Computed values

We ran vdW-DF2 on the (001) facet of monoclinic Sn3Se4 (#12) (thickness t = 12.4 Å) (remark: doubtful: it includes the strain energy of another functional's geometry) and found that its surface energy is 0.4 J/m2.

We ran HSEsol on the (001) facet of FeB-type ZrGe (thickness t = 10.7 Å) (remark: doubtful: it includes the strain energy of another functional's geometry) and found that its surface energy is 1.6 J/m2.

We ran HISS on the (001) facet of monoclinic Co2SnGe (#14) (thickness t = 10.7 Å) (remark: doubtful: it includes the strain energy of another functional's geometry) and found that its surface energy is -0.2 J/m2.

We ran GAM on the (001) facet of tetragonal Y2Sb (#129) (thickness t = 8.4 Å) (remark: doubtful: it includes the strain energy of another functional's geometry) and found that its surface energy is 0.7 J/m2.